DFT results

According to harmonic transition-state theory on r2SCAN+rVV10//rev-vdW-DF2, SiF(CH3)3(ads) → Si(CH3)3(ads) + F(ads) on the Mo(110) surface (remark: the same calculation in rev-vdW-DF2 missed its lab check on barriers) has a base-10 logarithm of the forward reaction rate constant in s⁻¹ at 200 °C of 5.4, a base-10 logarithm of the forward reaction rate constant in s⁻¹ at 300 °C of 6.3, a base-10 logarithm of the forward reaction rate constant in s⁻¹ at 400 °C of 7.0, a common logarithm of the rate constant of the back reaction in s⁻¹ per site, at 300 °C and unit coverages of 1.5 and a log10 of the probability of reaction per surface impingement from the gas at 300 °C of -3.8.

According to r2SCAN on r2SCAN+rVV10 geometries, a vacuum-separated ZrO2 (112) slab containing 8 cation planes and constructed from the tetragonal structure (space group P42/nmc) (bare slab, Miller indices for a 3.6 × 3.6 × 5.2 Å cell) (remark: not checked against measurements) has a polymorph energy of the bulk from which the slab was cut, measured from the monoclinic (P21/c) bulk of 79.8 meV per cation.

At the CCSD(T) with measured sublimation enthalpies and rev-vdW-DF2's formation energy of the solid level, the reaction Ta((CH3)3CN)(N(CH3)2)3(g) + 2 SiCl4(g) + 1/2 H2(g) → TaSi2(s) + CH3C(CH2)CH3(g) + 2 CH3NCH2(g) + 2 HCN(g) + 8 HCl(g) shows a ΔH_298K for the reaction of 11.24 eV.

According to r2SCAN+rVV10//rev-vdW-DF2, the elementary step cyclo[C(CH2CH3)(SiH3)CHCHCHCH]_ads → cyclo[C(CH2CH3)(SiH2)CHCHCHCH]_ads + H_ads at the Si-terminated CoSi2(111) surface (remark: the same calculation in rev-vdW-DF2 missed its lab check) has an Ea from the adsorbed reactant of 0.05 eV and a TS energy vs. gas-phase reactant of -0.58 eV.

According to a mean-field microkinetic model on RPBE//rev-vdW-DF2 (worse than guessing on published processes), thermal ALD of RuAl on Al-terminated RuAl(100) from Ru3(CO)12, then Al(CH3)2Cl, then H2 (doses: 10 Pa for 2 s then 100 Pa for 10 s then 100 Pa for 10 s, with 5 s purges) (remark: this model missed its lab check; growth from the precursor alone may be false; the model has no sink for the precursor's carbon, so any that stays limits growth; no growth of RuAl, with solid C favoured; that may be false, as this functional puts deposition too far uphill; the co-reactant alone keeps depositing its own metal) has a net Al GPC at 300 °C of 0.00 atoms/nm², a net Ru GPC at 300 °C of 0.00 atoms/nm², a net Al GPC at 400 °C of 0.00 atoms/nm² and a net Ru GPC at 400 °C of 0.00 atoms/nm².

According to r2SCAN+rVV10 on r2SCAN geometries, an interstitial Mo impurity in hydrogenated silicon nitride dielectric (amorphous SiN:H, [H] = 20 at.%) (EF at midgap) (remark: not checked against measurements; the glass is a bond-switching model; no lower charge was tried) has a ground-state charge state of 0.00 e.

At the r2SCAN+rVV10 level, Er-doped tetragonal (P42/nmc) Hf0.5Zr0.5O2 with Er on 6.25% of cation sites and compensating vacancies on 1.56% of O sites (lattice-matched to the polar phase's (111) plane under 0% biaxial strain, own minimum-energy orientation, cation disorder from a single Hf15Zr15Er2O63 SQS) (remark: this method missed its lab check) shows a one third of the trace of the static dielectric tensor at fixed strain of 45.0, a strain-clamped static relative permittivity normal to the film, c axis at about 55° to the normal of 45.3, a minimum principal value of the static relative permittivity tensor at fixed strain of 20.2, an intermediate principal clamped static permittivity ε^S of 52.4 and an ε_max^S (static, largest principal value) of 62.5.

At the r2SCAN+rVV10 level, Al0.83Sc0.17N, layered hexagonal, buckling suppressed by constraint, Y dopant on 12.5% of cation sites (zero stress, one Al34Sc8Y6N48 special quasirandom structure (SQS)) (remark: not checked against measurements) shows an E − Ewz of 142.5 meV per formula unit.

According to DFT-PBEsol, Hf-substituted perovskite CaTiO3 (6 Hf on Ti sites per 8 formula units) (single-domain crystal at 0 K modeled by one zero-stress SQS, strain held fixed, space group P1, pseudocubic lattice constants a ≤ b ≤ c) (remark: not checked against measurements; the cell is polar, so this may be a frozen ferroelectric's response; r2SCAN+rVV10 overestimates undoped CaTiO3's permittivity) has an a-axis large-signal dielectric constant κ for a ±1 MV/cm field swing of 56.3, an a-axis polarisation induced by a field of 1 MV/cm in the less polarisable sense of 4.89 μC cm⁻², a Wst (1 MV/cm, E ∥ a, stiffer sense) of 2.42 J/cm³, a field-induced polarization along a at 1 MV/cm (softer sense) of 4.90 μC cm⁻² and a dielectric energy density under 1 MV/cm applied in the more polarizable sense along a of 2.43 J/cm³.

At the r2SCAN+rVV10//rev-vdW-DF2 level, the reaction SiH2CH3* → CH3* + SiH2* on Si-terminated Mo5Si3(110) (remark: not checked against measurements) shows a ΔrE for separately adsorbed species of 0.52 eV.

According to r2SCAN+rVV10//rev-vdW-DF2, O2/Ru(10-11) (remark: the same calculation in rev-vdW-DF2 missed its lab check; some starts fell apart, so it may be short-lived) has an adsorbate binding energy (negative = attractive) of -2.37 eV and a formation energy with H2O(g) and H2(g) as reference states of 2.60 eV.

At the r2SCAN+rVV10 level, benzotriazole adsorbed on clean TiN(100) surface (1.16 nm² supercell) shows a difference in cell dipole moment, after minus before adsorption (positive if its positive end points outward) of -0.22 e Å, an adsorption-induced work function change of 0.31 eV, a zero-point energy correction to the adsorption energy of -0.02 eV and a harmonic-limit adsorption entropy at 250 °C, 1 bar of -193 J/(mol K).

At the ωB97M-V//r2SCAN+rVV10 level, the etch reaction ScF3(s) + 3 HBr(g) → ScBr3(g) + 3 HF(g) of bulk ScF3 (Pm-3m) (remark: only r2SCAN+rVV10 has a lab check's verdict) shows an overall reaction energy, normalised to the number of atoms removed of 4.14 eV.

According to HISS, interstitial H near the interface of HfO2/SiO2 on Si(001) (d = 0.2 Å into Si from interface 1, upper SiO2/Si(001) face, 2-fold Si coordination for q = +1, 1-fold for q = -1) (remark: one site in one model; shallow levels aren't counted) has an energetically favored charge state with EF at the VBM of silicon of 1 e and a stable charge state at the Si CBM of -1 e.

At the DD-r2SCAN level, a vacancy of O next to a vacancy of O in monoclinic HfO2 (P21/c) (in its lowest form at each charge) (remark: not checked against measurements) shows a P_min (q = 0), lowest principal value of the elastic dipole tensor Pij (P > 0 for expansion) of -4.7 eV, a median of the three elastic dipole tensor eigenvalues for the defect with charge 0 (positive when the crystal tends to expand) of -1.9 eV and a largest principal value of the elastic dipole tensor in charge state 0 (positive for lattice expansion) of -1.1 eV.

According to DFT-r2SCAN, a Ga atom (with a share of the trapped electrons; neighbours O at 1.92, 1.93, 1.95 and 2.02 Å; nearest metal Zn at 3.07 Å; 1.85 Å from the defect) at an O vacancy (charge 0; the missing O was bonded to 3 In and 1 Ga; nearest metals Ga at 1.8 Å, In at 2.0 Å, In at 2.3 Å, In at 2.6 Å and Ga at 3.6 Å) in amorphous InGaZnO4 (remark: such values missed their lab check; a learned potential made the glass; it may ionize in a larger cell; the sign means little, as η is near 1) has a ⁷¹Ga C_Q of 14.2 MHz and an asymmetry parameter η of the electric field gradient tensor of 0.90.

At the HSE06 (relaxed in HSE06) level, an O vacancy in amorphous In-Zn oxide (In:Zn = 2:1) (168-atom sample no. 4) (remark: a learned potential made the glass; not checked against measurements) shows an Em (long-range, from the deepest site), q = +2 of 1.23 eV.

According to optB88-vdW//rev-vdW-DF2, the cyclo[C(CH2CH3)CH2CH2CH2CH] surface species on cobalt (0001) (remark: the same calculation in rev-vdW-DF2 missed its lab check on binding energies) has an adsorption Gibbs free energy ΔG_ads(T, p) at T = 200 °C and p = 10 Pa, harmonic approximation of 0.26 eV, an adsorption Gibbs free energy ΔG_ads(T, p) at T = 300 °C and p = 10 Pa, harmonic approximation of 0.55 eV and an adsorption Gibbs free energy ΔG_ads(T, p) at T = 400 °C and p = 10 Pa, harmonic approximation of 0.83 eV.

At the DFT-HSE06 level, a C-on-B substitution in h-boron nitride (at the measured lattice, charge 0, spin 1/2, about C3v symmetry, nucleus: N with 3 B at 1.44 to 1.45 Å, 2.89 Å from the atom with the most spin, mean of 3 alike) shows an isotropic part of the nitrogen-14 hyperfine tensor of 0.07 MHz, a ¹⁴N anisotropic hyperfine constant b (A∥ = a + 2b) of 0.68 MHz, a ¹⁴N NQCC of -0.17 MHz, a ηQ of 0.72, an integrated spin magnetization in the atom's Voronoi volume of 0.012 electrons and a p-orbital spin population in the atom's PAW sphere of 0.008 electrons.

According to HSE06 on r2SCAN+rVV10 geometries, polar orthorhombic (Pca21) Hf0.5Zr0.5O2 with Ba on 9.38% of the cation sites and compensating vacancies on 4.69% of the O sites (stress-free, one quasi-random Zr15Hf14Ba3O61 cell) (remark: not checked against measurements; a more distorted form of the stress-free polar phase is lower) has a calculated energy band gap (counting any defect levels) of 5.12 eV.

According to transition-state theory on rev-vdW-DF2//r2SCAN+rVV10, the reaction Ru(dmbd)(CO)3 → Ru(CO)3* + dmbd* (Ru(dmbd)(CO)3 = tricarbonyl(2,3-dimethylbutadiene)ruthenium) on bare (111) face of platinum (surface cell area 1.07 nm², p = 10 Pa) (remark: this method missed its lab check on sticking probabilities; its electronic state is in doubt; no saddle was found; the adsorbed molecule has a nearly broken bond; the product can fall back, so it assumes a further step that takes 1 s; with estimated vibrations) has a log₁₀ of the net reaction rate per surface site (s⁻¹) at 150 °C, side reactions ignored of -11.6, a log₁₀ of the net reaction rate per surface site (s⁻¹) at 250 °C, side reactions ignored of -9.3, a log₁₀ of the net reaction rate per surface site (s⁻¹) at 350 °C, side reactions ignored of -7.8 and a log₁₀ of the net reaction rate per surface site (s⁻¹) at 450 °C, side reactions ignored of -6.8.

According to HSE06 on r2SCAN geometries, a Zn atom (neighbours O at 1.89, 1.96 and 2.01 Å; nearest metal In at 2.86 Å; 2.28 Å from the defect) at an O vacancy (charge +1; the missing O was bonded to 4 Zn; nearest metals Zn at 1.9 Å, Zn at 2.1 Å, Zn at 2.3 Å, Zn at 2.4 Å and Zn at 3.4 Å) in In-Zn-O in the amorphous phase (In:Zn at. ratio 1:3) (remark: not checked against measurements; a learned potential made the glass; the structure isn't a minimum in HSE06; it may ionize in a larger cell; the isotropic part lacks core polarization; this form is never the stable one in HSE06) has a ⁶⁷Zn isotropic hyperfine parameter A_iso of 31.3 MHz, a smallest-magnitude ⁶⁷Zn A-tensor principal component of 27.4 MHz, a ⁶⁷Zn hyperfine principal value (intermediate in magnitude) of 29.6 MHz and a largest-magnitude principal component of the zinc-67 hyperfine interaction of 36.9 MHz.

According to ωB97M-V//ωB97X-D3(BJ), gas-phase fragmentation of the LaCl3⁻ anion to LaCl2⁻ and atomic chlorine (remark: not checked against measurements) has a fragmentation energy at 0 K of 5.46 eV.

According to B3LYP-D4/C-PCM with 12 explicit outer waters, [Ga(C2H4NO2)2(H2O)2]+ in aqueous media (octahedral, singlet, ligand bound by 2 amine N and 2 carboxyl O; ligand, in any protonation state: glycinate) has a ⟨r(Ga–O_carboxyl)⟩ of 1.997 angstrom, a ⟨r(Ga–N_amine)⟩ of 2.064 angstrom, a mean gallium–oxygen distance for inner-sphere water ligands of 2.019 angstrom, a number of H-bonds donated to outer-shell waters of 7 and a total number of HBs accepted from the outer solvating waters of 4.

According to PBE0-D3(BJ)//ωB97X-D3(BJ), the gas-phase dissociative ionization e⁻ + Sc(OMe) → Sc + OCH3⁺ (rearranged) + 2 e⁻ (remark: not checked against measurements) has a thermodynamic threshold (T = 0 K) of 11.74 eV.

At the DFT-HSE06 level, a Ge-on-N substitution in wurtzite aluminum nitride (P6_3mc) (charge 0, spin 1/2, about C1 symmetry, nucleus: Al with 3 N at 1.85 to 1.88 Å and 1 Ge at 2.28 Å, 2.28 Å from the atom with the most spin) shows a quadrupole coupling constant CQ(²⁷Al) of 7.24 MHz, a ηQ of 0.38, an integrated spin magnetization in the atom's Voronoi volume of 0.124 electrons, a l = 0 projected spin population in the atom's PAW sphere of 0.013 electrons, a p-orbital spin population in the atom's PAW sphere of 0.041 electrons and an atomic d spin population ρd (PAW sphere) of 0.014 electrons.

According to DD-PBE0, oxygen vacancy in amorphous In–Ga–Zn–O (In:Ga:Zn = 1:3:6) (sample #6 (154 atoms), Fermi level at the CBM, relative to ½O2) (remark: a learned potential made the glass; not checked against measurements) has an E_form (q = +2, most stable site) of 3.35 eV and an E_form (q = 0, most stable site) of 2.34 eV.

According to DFT-HSE06, a Si vacancy in zinc blende Si0.5Ge0.5 (F-43m) (an ordered alloy, charge -2, spin 1, about C3v symmetry, nucleus: Si with 4 Ge at 2.40 to 2.44 Å, 4.45 Å from the atom with the most spin, mean of 3 alike) (remark: the ground state is unsure; rough, as it's sensitive to the k-mesh; the isotropic part lacks core polarization) has an A_iso(²⁹Si) of -5.43 MHz and an A_dip(²⁹Si) (A∥ = A_iso + 2A_dip) of -1.05 MHz.

According to DFT-r2SCAN, a Ga atom (bonded to 4 O at 1.83 to 1.87 Å) (the higher in coupling of 2 such) in Ga-Zn-O in the amorphous phase (Ga:Zn at. ratio 1:1) (sample 1, generated by quenching, no defect introduced) (remark: such values missed their lab check; a learned potential made the glass) has a ⁷¹Ga C_Q of 5.7 MHz and an asymmetry parameter η of the electric field gradient tensor of 0.79.

According to ωB97X-D3(BJ), the gas-phase reaction NH3 + Si(OCH3)(OSiH3)3 → Si(OH)(OSiH3)3 + CH3NH2 (second reactant: a molecular model of a methoxy group; surface modeled: silica) has a H-O distance (new bond, first product) of 0.96 angstrom, a Mayer bond order of the first product's new hydrogen–oxygen bond of 0.93, a C-N distance (new bond, second product) of 1.46 angstrom, a MBO(C–N) for the new bond in the second product of 1.05 and a Hirshfeld partial charge q(C) in the second product of -0.08 e.

At the DFT-PBEsol level, Cu (copper) (Fm-3m) (pulled along [100] under a steady isostatic pressure of 4 GPa, otherwise free to deform, stress and strain zeroed after pressurization) (remark: not checked against measurements; in r2SCAN an instability sets in before the peak) shows an ideal tensile strength (first maximum of the true stress) of 33.4 GPa and an engineering tensile strain at peak stress of 40 %.

According to harmonic transition-state theory on optB88-vdW//rev-vdW-DF2, the reaction CHCCHCHC* → CCHCHC* + CH* on W(110) (remark: the same calculation in rev-vdW-DF2 missed its lab check on barriers) has a base-10 logarithm of the forward reaction rate constant in s⁻¹ at 200 °C of 4.0, a base-10 logarithm of the forward reaction rate constant in s⁻¹ at 300 °C of 5.7, a base-10 logarithm of the forward reaction rate constant in s⁻¹ at 400 °C of 6.9 and a common logarithm of the rate constant of the back reaction in s⁻¹ per site, at 300 °C and unit coverages of 1.7.